First-principles data

We ran DFT-PBE on a neutral Ge vacancy (6-fold site) in Ge2SiN4 (space group R3m) (28-atom cell) (remark: doubtful) and found that its total magnetic moment per cell is 4 μ_B and its largest local spin magnetic moment μ_spin is 0.479 μ_B.